DFT results

Q: What does ωB97M-V//ωB97X-D3(BJ) give for the gas-phase dissociation W(NtBu)(NMe2) → W(NtBu) + NMe2 (remark: not checked against measurements; a ground state's spin is unsure)?
A: The bond dissociation energy at 0 K is 3.35 eV.

Task: estimate the r2SCAN+rVV10//rev-vdW-DF2 result for splitting of CHOH* into co-products CH* and OH* on the (321) face of molybdenum (remark: not checked against measurements).
Answer: reaction energy relative to isolated adsorbed species, without coadsorbate interactions -2.56 eV

Task: estimate the r2SCAN+rVV10//rev-vdW-DF2 result for dissociation of adsorbed HCHO into CH₂* and O* on Al-terminated θ-CuAl₂(001) (remark: not checked against measurements).
Answer: reaction energy relative to isolated adsorbed species, without coadsorbate interactions -1.82 eV

Q: What does r2SCAN+rVV10 give for atomic Cl adsorbed on bare GaP(110) (coverage 0.80 per nm²) (remark: this method missed its lab check)?
A: The adsorbate binding energy E_b (more negative = stronger binding) is -2.59 eV and the energy of adsorption from half an isolated Cl₂ molecule is -1.28 eV.

Q: What does r2SCAN+rVV10 give for (tert-butyl)phosphine adsorbed on bare Si(100), with buckled dimers (p(2×2)) (1.18 nm² cell)?
A: The closest approach of the molecule's P to any surface Si atom is 2.29 Å.

Q: What does HSE06 on r2SCAN+rVV10 geometries give for brookite TiO2 with 1 Al for Ti and 1 P for Ti in 8 formula units (most stable of the configurations tested, unstressed, P1 space group) (remark: not checked against measurements; the brookite cell is partly reconstructed; the brookite cell's phonons weren't tested)?
A: The computed band gap E_g is 4.0 eV.

Task: estimate the r2SCAN-D4/SMD//B3LYP-D4 with no outer waters result for the aqueous conversion of [TaF5(H2O)2] (capped octahedral, singlet) to [TaF5(H2O)] (octahedral, singlet) (balanced by liquid water) (remark: not checked against measurements).
Answer: standard Gibbs energy change at 25 °C -16.4 kJ/mol

Q: What does PBEsol ΔSCF on r2SCAN+rVV10 geometries give for an O atom (bonded to H and O, and to Mg of the surface; donating an H bond to O; one of 2 alike) of intact adsorbed H2O2 on bare MgO(100) (coverage 0.71 per nm²) (remark: not checked against measurements; less sure, as electrons probably drifted into a level that the hole pulls down)?
A: The O 1s binding energy shift relative to the O atom bonded to H and O in gas-phase H₂O₂ is -3.26 eV.

Q: What does DFT (PBEsol) give for triclinic iridium ditelluride (r²SCAN geometry, a < b < c setting) (remark: without dispersion, so weakly bound layers or chains may lie too far apart)?
A: The resistivity times electron mean free path (same λ for all states, from the directional mean of the conductivity) is 28.2 ×10⁻¹⁶ Ω m².

Q: What does HISS give for Ir on In's site in zinc-blende InP (space group F-43m) (net spin 2 μB at charge 0 and 3 μB at charge -1) (remark: the spin is unsure; this method missed its lab check)?
A: The ε(−1/0) − E_v is 1.09 eV and the E_c − ε(−1/0) is 0.63 eV.

Q: What does RPBE-D3//r2SCAN+rVV10 give for the H₂O₂/m-HfO₂(1̄11) adsorption system, fluorinated surface with 18.3 fluorine atoms/nm² (molecularly adsorbed at 0.76 per nm²) (remark: not checked against measurements; the surface is metastable, as it has a lower form; a bond of the surface opens)?
A: The adsorbate binding energy E_b (more negative = stronger binding) is -0.59 eV.

Q: What does ωB97M-V/C-PCM//B3LYP-D4 give for the aqueous-phase reaction of H₃PO₄, aided by H₃O⁺, with the silicon nitride model compound Si(NH₂)₃-N(SiH₃)₂ to break the Si–N bond (reactants plus 3 explicit H2O, preformed etchant complex conc. 1 M, associative mechanism) (remark: this method missed its lab check)?
A: The Gibbs free energy of association of the separated reactants into the reactant complex at 25 °C is -34.3 kJ/mol, the Gibbs energy of activation Δ‡G for TS1 measured from the isolated reactants (formation of the Si-O bond, 25 °C) is -14.8 kJ/mol, the free energy of intermediate 1 (adduct) at 25 °C with respect to the separated reactants is -97.5 kJ/mol, the free energy of intermediate 2 (an adduct) with respect to the isolated reactants at 25 °C is -68.5 kJ/mol, the free energy of the Si–O bond-forming transition state TS3 relative to the isolated reactants at 25 °C is -63.5 kJ/mol and the Gibbs energy ΔG at 25 °C of the third intermediate (an adduct) referenced to infinitely separated reactants is -101.3 kJ/mol.

Task: estimate the harmonic transition-state theory on RPBE//rev-vdW-DF2 result for the reaction CH₂CHCH* → C₂H₂* + CH₂* on Ni-terminated δ-Ni₂Si(100) (axes b < a < c) (remark: the surface itself rearranges).
Answer: log10 k_f(200 °C) in s⁻¹ -0.6, log10 k_f(300 °C) in s⁻¹ 1.7, log10 k_f(400 °C) in s⁻¹ 3.3 and log10 of the reverse rate constant in s⁻¹ at 300 °C, per site at unit coverages 6.7

Task: estimate the RPBE result for vacancy-trapped nitrogen in Co (cobalt metal) (space group P6₃/mmc, No. 194) (ferromagnetic phase, 5 Co in the first coordination shell of N).
Answer: energy quantum of the softest of the three localised nitrogen vibrations with the host held fixed 47 meV, N vibrational energy ħω (middle of three modes, frozen host lattice) 72 meV and highest of the three localised-mode energies of nitrogen (frozen host) 73 meV

Task: estimate the DFT (PBEsol) result for randomly placed S atoms on C sites in TaC (space group Fm-3m) (12.0 per 100 lattice sites, or 24% of the C sites).
Answer: theoretical density 13.5 g/cm^3 and relative volume difference from the pristine crystal with the same number of sites (uncertain by 0.5 percentage points or more) 11.0 %

Task: estimate the hybrid DFT (HSE06) result for V_As near the interface of Al₂O₃ with cation-terminated In₀.₅Ga₀.₅As(001) (4.8 Å into the In0.5Ga0.5As from interface 2, the lower cation-terminated (001) face of In0.5Ga0.5As against Al2O3, at a site bonded to 2 Ga + 2 In, Fermi level at the VBM of In0.5Ga0.5As, against grey As) (remark: one site in one model; the defect moves or rebonds away from this site; not converged with the cell's size; not checked against measurements).
Answer: defect formation energy E_f for q = -3 5.73 eV

Q: What does r2SCAN+rVV10 give for a polar o-phase (Pca21) HfO₂ (001) film with 6 layers of metal ions and vacuum on both sides (polar axis along c, 1×2 cell of 52 Å² with 2 Dy on Hf sites in the middle layers, 1 O vacancy, and 2 each of OH⁻ added on the positive face and H⁺ on the negative face) (remark: not checked against measurements; the doped film is only metastable; sensitive to the arrangement of H; its sign can depend on which middle layer the dopants took)?
A: The doping-induced change in the vacuum level difference (positive polar surface minus negative polar surface) is -1.47 eV.

Q: What does a collision-limit estimate on PBE0-D3(BJ) give for the gas-phase reaction GaMe(OMe)2 → GaMe(OMe) + OMe (remark: not checked against measurements)?
A: The log10 k_∞ (s⁻¹), upper bound, 200 °C is -20.2, the log10 k_∞ (s⁻¹), upper bound, 300 °C is -13.3 and the log10 k_∞ (s⁻¹), upper bound, 400 °C is -8.5.

Task: estimate the r2SCAN+rVV10//rev-vdW-DF2 result for H2 adsorbed on Ir(211) (remark: the same calculation in rev-vdW-DF2 missed its lab check on binding energies; some starts fell apart, so it may be short-lived).
Answer: ΔG_ads (harmonic approximation, 200 °C, 10 Pa) 0.63 eV, ΔG_ads (harmonic approximation, 300 °C, 10 Pa) 0.77 eV and ΔG_ads (harmonic approximation, 400 °C, 10 Pa) 0.90 eV

Task: estimate the transition-state theory on optB88-vdW//r2SCAN+rVV10 result for bis(cyclopentadienyl)dimethylhafnium adsorbed on a full inhibitor layer of acetic acid (bound by AcOH + OH* → C2H3O2* + H2O; 3.4 per nm²), less one molecule per cell, on amorphous SiO₂ film surface with an areal OH density of 4.1/nm² (1.45 nm² periodic slab, gas held at 10 Pa) (remark: not checked against measurements; one patch of a glass that a learned potential made; the slab has a lower form; with estimated vibrations).
Answer: base-10 logarithm of the equilibrium fractional coverage of the intact adsorbate at 250 °C, without reactions -5.0

Q: What does DD-PBE0 give for amorphous indium zinc oxide (1:2 In:Zn) with one O replaced by N (on the site of a host O formerly bound to Zn (1.88 Å), Zn (1.92 Å), Zn (1.94 Å) and Zn (2.12 Å)) (remark: a learned potential made the glass; not checked against measurements, and a related check on crystals missed; a single hole may be bound too weakly; one site in one model)?
A: The correlation energy U including structural relaxation is 0.31 eV.

Q: What does HSE06-D3(BJ)//r2SCAN+rVV10 give for the ligand transfer F* + SiCl2(CH3)2 → Cl* + SiFCl(CH3)2, which hands Cl to the added Hf atom (originally bonded to 6 F) on HfF₄(100) with one added HfF₄ unit (1.52 nm^2 surface supercell) (remark: not checked against measurements)?
A: The ΔE_ads before reaction (negative if bound) is -0.72 eV, the energy of reaction between the separated reactants and the separated products is -0.20 eV, the reaction energy with products still adsorbed, relative to the separated reactants is -1.03 eV and the product desorption energy is 0.83 eV.

Q: What does scalar-relativistic r2SCAN give for an isolated neutral Ne–P atom pair (lowest-energy electronic solution found, head-on encounter, energy as E_CM) (remark: not checked against measurements)?
A: The closest-approach distance at 1000 eV is 0.3496 Å and the closest-approach distance at 3000 eV is 0.2146 Å.

Q: What does r2SCAN+rVV10 give for isolated Na atom on a suspended pristine 1T-HfS₂ monolayer (adatom at its adsorption site, supercell with 48 sheet atoms) (remark: the spin state depends on the k-mesh)?
A: The highest occupied eigenvalue aligned to the electrostatic vacuum potential on the atom's side is -4.30 eV and the E_LUMO vs. vacuum level on the side with the atom is -4.23 eV.

Task: estimate the r2SCAN+rVV10 result for Li adatom on a free-standing GaS monolayer containing a single top-layer S vacancy (relaxed adsorption configuration, approached from below) (remark: this method missed its lab check).
Answer: out-of-plane position relative to the sheet center plane -3.68 Å

Task: estimate the RPBE result for interstitial O at the Σ5 (310)[001] symmetric tilt grain boundary in CsCl-type NiAl (one solute atom per 0.78 nm²) (remark: not checked against measurements).
Answer: Rice-Wang strengthening energy per solute atom (positive = strengthening, negative = embrittling), solute left at its as-cleaved site -0.03 eV

Q: What does r2SCAN+rVV10 give for La-doped α-PbO₂-type TiO₂ (2 La_Ti + 1 V_O per 8 f.u.) (most stable of the configurations tested, unstressed, P1 space group) (remark: not checked against measurements; the α-PbO2-type cell is probably only metastable; the α-PbO2-type cell is partly reconstructed; the α-PbO2-type cell's phonons weren't tested)?
A: The average length of the bonds to titanium is 1.911 Å, the effective coordination number (ECoN) of Ti is 4.9, the average length of the bonds to lanthanum is 2.458 Å and the effective coordination number (ECoN) of La is 7.2.

Q: What does HSE06 + Boltzmann transport with a constant relaxation time give for marcasite-type nickel diantimonide (r²SCAN geometry, c < a < b setting) (remark: the same calculation in r2SCAN missed its lab check on Hall coefficients for a constant mean free path; the mean Hall coefficient's sign depends on the scattering that is assumed)?
A: The ordinary R_H at 295 K (H ∥ a, low-field limit, negative if electron-like) is 1.42 ×10⁻¹⁰ m³/C, the low-field ordinary Hall constant at 295 K for a field applied along the b direction (positive if hole-like) is 2.81 ×10⁻¹⁰ m³/C, the normal Hall coefficient at 295 K in a weak magnetic field parallel to c (negative for n-type conduction) is -1.09 ×10⁻¹⁰ m³/C and the ordinary R_H at 295 K (low-field limit, directional average, negative if electron-like) is 1.05 ×10⁻¹⁰ m³/C.

Q: What does RPBE//rev-vdW-DF2 give for the surface step Al(C₂H₅)₂* + RhCl(CO)₂* → Al(C₂H₅)₂Cl* + Rh(CO)₂* on the Al/Rh-terminated (110) face of RhAl?
A: The activation barrier from reactants adsorbed at infinite separation is 0.02 eV.

Q: What does PBEsol ΔSCF on r2SCAN+rVV10 geometries give for a C atom (in C7H9Ru; bonded to 3 C and Ru) of the adsorbed product of the step Ru(EtCp)2 → Ru(EtCp)* + EtCp* on Ru(0001), with a quarter layer of O in hcp hollows (2×2) (coverage 0.99 per nm²) (remark: not checked against measurements; the product may have lower forms)?
A: The core-level C 1s binding-energy shift (relative to C bonded to 3 C and Ru in gaseous Ru(EtCp)2, after adding the adsorbate-free surface's work function) is 0.14 eV.

Q: What does DFT (PBEsol) give for Ru-site Cu in the Σ5 (310)/[001] symmetric tilt GB of RuAl with the CsCl structure (1.18 solute atoms/nm²) (remark: not checked against measurements; the solute's site lies off the boundary plane; the functionals disagree on the sign)?
A: The segregation energy at the most favourable site relative to the corresponding bulk RuAl site, negative if bound is 0.00 eV.

Q: What does B2GP-PLYP-D3(BJ)//ωB97X-D3(BJ) give for the gas-phase dissociative ionization e⁻ + SbFCl → SbF + Cl⁺ + 2 e⁻ (remark: not checked against measurements)?
A: The thermodynamic threshold energy at 0 K is 16.16 eV.